| Compound | Symmetry | Case | Functional | Remark | m_e* [m0] |
|---|---|---|---|---|---|
| GaAl4N5 | I-4 | - | TASK | doubtful | 0.37 |
| Zr₂Sn₂S₇Se | Pm, no. 6 | 2D slab, 1 layer thick | rVV10 | - | 0.63 |
| SiSb₂Te₄ | R-3m, no. 166 | 2D slab, 2 ML | r²SCAN+rVV10 | - | 0.09 |
| thiodithiazyl dichloride | P2₁, no. 4 | 2D slab, 3 ML | HSE06+D3 | - | 1.02 |
| BiAsSe₂Te | C2/m, no. 12 | - | rev-vdW-DF2 | - | 0.10 |
| Li₆AsSb | P-6m2, no. 187 | - | r2SCAN meta-GGA | - | 0.29 |
| In₅P₄As | I-4, no. 82 | - | r2SCAN meta-GGA | - | 0.06 |
| Hf2ZrS3Se3 | P31m | sheet, 1 layer | rVV10 | - | 0.42 |
| chromium disulfide | R3m, no. 160 | 2D slab, 3 ML | rVV10 | - | 0.92 |
| SnZnS₂ | Cm, no. 8 | 2D slab, 2 ML | DFT-LDA | - | 0.35 |
| YAlN2 | Pna21 | - | optB88-vdW | - | 0.83 |
| Mg4In2AsPN8 | Pm | - | DFT (PBEsol) | - | 0.24 |